When the (111) face of cadmium hydride CdH2 [Fm-3m, cubic] (thickness t = 11.7 Å) is calculated with PBE (remark: doubtful: it includes the strain energy of another functional's geometry), the surface energy is -0.43 J/m².
When Ti3MoCN [C2, monoclinic] is calculated with r2SCAN, the atomic volume is 12.8 Å³ per atom.
We ran SCAN on Hf replacing Ca in calcium boride CaB6 [Pm-3m, cubic] (on 1 of 8 sublattice sites) (remark: doubtful: it includes the strain energy of another functional's geometry) and found that its substitutional energy is 3.30 eV.
We ran PBEsol on a neutral Sb antisite on the Ga site (site 4 of 4) in gallium aluminum antimonide Ga4Al3Sb7 [Cm, monoclinic] (42-atom host supercell) and found that its mean outward displacement of first-shell atoms from the defect site is 0.263 Å and its max. displacement of host atoms is 0.291 Å.
When BiSbSeTe2 [C2/m, monoclinic] is calculated with r²SCAN+D3(BJ), the m_h* (harmonic average over directions) is 0.127 mₑ.
We ran MS2 on Sb substituting for Ta in TaMoS2Se2 [P3m1] (1 in 4) and found that its DOS within ~0.4 eV of E_F is 0.238 states/eV per atom.
When a neutral Si monovacancy (next to 4 Si) in tin silicide SnSi7 [P-43m, cubic] (32-atom host supercell) is calculated with r2SCAN, the mean outward displacement of first-shell atoms from the defect site is -0.247 Å and the max. displacement of host atoms is 0.518 Å.
When a sheet of CdI2-type PtSe2 (number of layers: 2) is calculated with LDA, the cleaving energy is 0.43 J/m².